* La₂NiPdSi₄ in Amm2: r²SCAN mean interband ε2 from 800 to 2500 nm 23
* SrLaCu2Sb2 in P-3m1: r2SCAN+rVV10 mean interband ε2 from 800 to 2500 nm 5.5
* Ti4CuSi4 in C2/m: r²SCAN mean interband ε2 from 800 to 2500 nm 37
* Cr₃GeC₂ in P6₃/mmc: r²SCAN mean interband ε2 from 800 to 2500 nm 36